DFT results

ωB97M-V without VV10//ωB97X-D3(BJ) predicts that gaseous RuCpEt(CO)2 (name: dicarbonyl(cyclopentadienyl)(ethyl)ruthenium) (remark: not checked against measurements) has a mean electronic polarisability at zero frequency of 20.8 Å^3.

ωB97M-V without VV10//ωB97X-D3(BJ) predicts that gaseous SeBr3 (name: selenium tribromide) (remark: not checked against measurements) has a mean electronic polarisability at zero frequency of 17.0 Å^3.

ωB97M-V without VV10//ωB97X-D3(BJ) predicts that gaseous S(NH2)2 (name: diamidosulfur) (remark: not checked against measurements) has a mean electronic polarisability at zero frequency of 6.32 Å^3.

ωB97M-V without VV10//ωB97X-D3(BJ) gives gaseous Ge(SH)3 (name: tris(sulfanyl)germanium) (remark: not checked against measurements) a mean electronic polarisability at zero frequency of 15.4 Å^3.

ωB97M-V without VV10//ωB97X-D3(BJ) gives gaseous Si(NHSiMe3) (name: (trimethylsilylamido)silicon) (remark: not checked against measurements) a mean electronic polarisability at zero frequency of 16.2 Å^3.

ωB97M-V without VV10//ωB97X-D3(BJ) predicts that gaseous Ni(CO)3(PF3) (name: tricarbonyl(trifluorophosphine)nickel) (remark: not checked against measurements) has a mean electronic polarisability at zero frequency of 14.2 Å^3.

ωB97M-V without VV10//ωB97X-D3(BJ) gives gaseous Si(SH)3 (name: tris(sulfanyl)silicon) (remark: not checked against measurements) a mean electronic polarisability at zero frequency of 14.5 Å^3.

ωB97M-V without VV10//ωB97X-D3(BJ) predicts that gaseous AsClBr2 (name: dibromochloroarsine) (remark: not checked against measurements) has a mean electronic polarisability at zero frequency of 13.5 Å^3.

ωB97M-V without VV10//ωB97X-D3(BJ) gives gaseous Ge(OH)4 (name: tetrahydroxygermane) (remark: not checked against measurements) a mean electronic polarisability at zero frequency of 6.71 Å^3.

ωB97M-V without VV10//ωB97X-D3(BJ) predicts that gaseous GeCl2(OH) (name: dichloro(hydroxo)germanium) (remark: not checked against measurements) has a mean electronic polarisability at zero frequency of 9.72 Å^3.

ωB97M-V without VV10//ωB97X-D3(BJ) predicts that gaseous NClBr (name: bromochloronitrogen) (remark: not checked against measurements) has a mean electronic polarisability at zero frequency of 7.21 Å^3.

ωB97M-V without VV10//ωB97X-D3(BJ) predicts that gaseous RuCl(NH2) (name: amidochlororuthenium) (remark: not checked against measurements) has a mean electronic polarisability at zero frequency of 9.72 Å^3.

ωB97M-V without VV10//ωB97X-D3(BJ) predicts that gaseous BeMe (name: methylberyllium) (remark: not checked against measurements) has a mean electronic polarisability at zero frequency of 7.02 Å^3.

ωB97M-V without VV10//ωB97X-D3(BJ) gives gaseous SiCl2(OMe2) (name: dichloro(dimethyl ether)silicon) (remark: not checked against measurements) a mean electronic polarisability at zero frequency of 13.6 Å^3.

ωB97M-V without VV10//ωB97X-D3(BJ) gives gaseous POI (name: iodooxophosphorus) (remark: not checked against measurements) a mean electronic polarisability at zero frequency of 9.59 Å^3.

ωB97M-V without VV10//ωB97X-D3(BJ) predicts that gaseous CHF=CF (name: 1,2-difluorovinyl radical) (remark: not checked against measurements) has a mean electronic polarisability at zero frequency of 4.11 Å^3.

ωB97M-V without VV10//ωB97X-D3(BJ) predicts that gaseous AlF(OH) (name: fluoro(hydroxo)aluminium) (remark: not checked against measurements) has a mean electronic polarisability at zero frequency of 5.69 Å^3.

ωB97M-V without VV10//ωB97X-D3(BJ) gives gaseous Mo(PF3)2 (name: bis(trifluorophosphine)molybdenum) (remark: not checked against measurements; a ground state's spin is unsure) a mean electronic polarisability at zero frequency of 14.5 Å^3.

ωB97M-V without VV10//ωB97X-D3(BJ) gives gaseous Cu(OtBu) (name: (tert-butoxo)copper) (remark: not checked against measurements) a mean electronic polarisability at zero frequency of 12.2 Å^3.

ωB97M-V without VV10//ωB97X-D3(BJ) predicts that gaseous SiMe2(NH2)2 (name: diaminodimethylsilane) (remark: not checked against measurements) has a mean electronic polarisability at zero frequency of 10.4 Å^3.

ωB97M-V without VV10//ωB97X-D3(BJ) gives gaseous ZnEt(nPr) (name: ethyl(propyl)zinc) (remark: not checked against measurements) a mean electronic polarisability at zero frequency of 13.4 Å^3.

ωB97M-V without VV10//ωB97X-D3(BJ) predicts that gaseous SeO3 (name: selenium trioxide) (remark: not checked against measurements) has a mean electronic polarisability at zero frequency of 5.36 Å^3.

ωB97M-V without VV10//ωB97X-D3(BJ) gives gaseous TaF5 (name: tantalum pentafluoride) (remark: not checked against measurements) a mean electronic polarisability at zero frequency of 5.88 Å^3.

ωB97M-V without VV10//ωB97X-D3(BJ) predicts that gaseous [AlMe2(OiPr)]2 (name: isopropoxodimethylaluminium dimer) (remark: not checked against measurements) has a mean electronic polarisability at zero frequency of 26.3 Å^3.

ωB97M-V without VV10//ωB97X-D3(BJ) predicts that gaseous Co(CO)3 (name: tricarbonylcobalt) (remark: not checked against measurements) has a mean electronic polarisability at zero frequency of 11.6 Å^3.

ωB97M-V without VV10//ωB97X-D3(BJ) predicts that gaseous SbI2 (name: antimony diiodide) (remark: not checked against measurements) has a mean electronic polarisability at zero frequency of 17.2 Å^3.

ωB97M-V without VV10//ωB97X-D3(BJ) predicts that gaseous SOBr (name: bromooxosulfur) (remark: not checked against measurements) has a mean electronic polarisability at zero frequency of 7.20 Å^3.

ωB97M-V without VV10//ωB97X-D3(BJ) gives gaseous PtOBr (name: bromooxoplatinum) (remark: not checked against measurements; a ground state's spin is unsure; spin-contaminated) a mean electronic polarisability at zero frequency of 9.56 Å^3.

ωB97M-V without VV10//ωB97X-D3(BJ) predicts that gaseous SiHFI2 (name: fluorodiiodosilane) (remark: not checked against measurements) has a mean electronic polarisability at zero frequency of 13.9 Å^3.

ωB97M-V without VV10//ωB97X-D3(BJ) gives gaseous SiHFCl (name: chlorofluorosilyl radical) (remark: not checked against measurements) a mean electronic polarisability at zero frequency of 6.41 Å^3.

ωB97M-V without VV10//ωB97X-D3(BJ) predicts that gaseous ZrCl3(OAc) (name: (acetato)trichlorozirconium) (remark: not checked against measurements) has a mean electronic polarisability at zero frequency of 16.5 Å^3.

ωB97M-V without VV10//ωB97X-D3(BJ) predicts that gaseous WCl3Br (name: bromotrichlorotungsten) (remark: not checked against measurements) has a mean electronic polarisability at zero frequency of 16.5 Å^3.